Be1 Cu1 Rb1 Se2 (Cmme) | r2SCAN | E_hull 45 meV atom⁻¹ | cohesive energy (E_coh) 3.54 eV atom⁻¹ | density 4.40 g/cm^3
Ag1 Bi1 Sn1 Te3 (P2₁/m) | r2SCAN+rVV10 | main component V_zz of the EFG tensor at Sn 6.90 ×10²¹ V/m² | electric field gradient asymmetry η at the tin nucleus 0.23
La2 Mg5 Sc1 (I4/mmm) | r2SCAN | 450 nm reflectance 61 % | 550 nm reflectance 64 % | 633 nm reflectance 62 % | 650 nm reflectance 62 %
Ag1 Cs2 S4 Ta1 (Fddd) | r2SCAN+rVV10 | main component V_zz of the EFG tensor at Cs 2.37 ×10²¹ V/m² | electric field gradient asymmetry η at the cesium nucleus 0.14 | abs(C_Q) for Cs 0.196 MHz | highest pure quadrupole resonance frequency of cesium 0.042 MHz | main component V_zz of the EFG tensor at Ag -5.17 ×10²¹ V/m² | electric field gradient asymmetry η at the silver nucleus 0.20
Ni1 Pd2 Y3 (P2₁/m) | r2SCAN | Y 4d PDOS at E_F (states/eV/Y atom) 0.86 | Ni 3d PDOS at E_F (states/eV/Ni atom) 0.29 | Pd 4d PDOS at E_F (states/eV/Pd atom) 0.11
Ac1 Cs1 F6 H2 (C2/c) | r2SCAN | E_hull 54 meV atom⁻¹ | cohesive energy (E_coh) 4.51 eV atom⁻¹ | density 5.32 g/cm^3 | formation energy per atom including spin-orbit coupling -3.097 eV atom⁻¹
Cr1 O8 P2 Ti1 (P1) | r2SCAN+U | elastic stiffness C45 2.2 GPa | elastic stiffness C46 3.7 GPa | elastic stiffness C56 -3.3 GPa
Fe1 Ni14 P1 (P4/mmm) | r2SCAN | ρ × λ (worst axis) 11.3 ×10⁻¹⁶ Ω m² | current spin polarisation P 51 %
Ta4 Zn5 (I4/mmm) | r2SCAN | 400–700 nm absorption cross section per volume of a sphere in water in the small-particle limit 13 μm²/μm³ | 700–1350 nm absorption cross section per volume of a sphere in water in the small-particle limit 4.8 μm²/μm³
Au5 Cu6 Ni1 (Cmmm) | r2SCAN | real part ε_1 of the complex permittivity for 633 nm light -12 | absorptive part ε_2 of the complex permittivity for 633 nm light 12
Co1 S3 Ti1 Tl1 (P2₁/m) | r2SCAN | E_hull 0.0 meV atom⁻¹ | cohesive energy (E_coh) 4.39 eV atom⁻¹ | density 5.44 g/cm^3 | formation energy per atom including spin-orbit coupling -0.971 eV atom⁻¹
IrICl2 (P-1) | r2SCAN+rVV10 | electron effective mass m* (in-plane) 2.4 mₑ | DOS effective mass m_d* of the conduction band 5.7 mₑ | effective density of states in the conduction band at 300 K 3.4e+20 per cm³ | energy of the next conduction band above the lowest one 0.12 eV | valence-band hole effective mass 1.8 mₑ | in-plane hole effective mass 1.4 mₑ